DFT results

r2SCAN meta-GGA gives bismuth at the Σ5 (310)[001] symmetric tilt grain boundary in bcc molybdenum (one segregated atom for every 0.78 nm² of boundary) (remark: this method missed its lab check) a segregation energy at the most stable site, relative to a substitutional site in bulk Mo (negative = favorable segregation) of -1.28 eV.